{"formula": "beta-N₄Si₃", "sg": "P6₃/m, hexagonal", "case": "Tc-on-Si substitution (TcSi), net magnetization 3 μB (q = -4), 2 μB (q = -5)", "xc": "DFT-HSE06", "remark": "one charge is never the lowest (negative U); an unsure charge correction; such values missed their lab check", "relaxation energy (charge -4, from the geometry of charge -5) [eV]": 0.61, "Huang Rhys factor (charge -4, from the geometry of charge -5)": 11, "effective phonon energy (charge -4, along the -4/-5 configuration coordinate) [meV]": 41, "relaxation energy (charge -5, from the geometry of charge -4) [eV]": 0.62, "Huang Rhys factor (charge -5, from the geometry of charge -4)": 11, "effective phonon energy (charge -5, along the -4/-5 configuration coordinate) [meV]": 43}
{"formula": "alpha-Al₂O₃", "sg": "R3̄c, rhombohedral", "case": "Sc-on-Al substitution (ScAl), net magnetization 0 μB (q = 0), 1 μB (q = -1)", "xc": "DFT-r2SCAN", "remark": "from an extrapolated curve; such values missed their lab check", "relaxation energy (charge -1, from the geometry of charge 0) [eV]": 0.96, "Huang Rhys factor (charge -1, from the geometry of charge 0)": 12}